Computed values

At the r2SCAN+rVV10 level, a vacuum-separated ZrO₂ (010) slab containing 6 cation planes and constructed from the non-centrosymmetric orthorhombic structure (space group Pca2_1) (2×1 surface supercell, polar axis c, bare, 1 Si on the Zr sublattice per 54 Å² cell, dopants in the middle layers) (remark: not checked against measurements) shows a solution energy (taking up α-cristobalite and giving off monoclinic ZrO2) of 0.689 eV per Si and a magnitude of the change on doping in the vacuum-level step of 0.09 eV.
At the LDA on r2SCAN+rVV10 geometries level, a free-standing Hf₀.₅Zr₀.₅O₂ slab (parent phase: tetragonal P42/nmc, orientation: (101), cation layers: 6) (indexed on a 3.6 × 3.6 × 5.2 Å cell, Hf and Zr in alternate planes, 1×2 cell, bare, doped with 1 Si for Hf per 90 Å² cell, dopants in the outermost cation layer at the face with the lower vacuum level before doping) (remark: not checked against measurements) shows a solution energy (taking up α-cristobalite and giving off monoclinic HfO2) of 0.609 eV per Si and a change on doping in the vacuum-level step (face with the higher vacuum level before doping minus face with the lower vacuum level before doping) of -0.28 eV.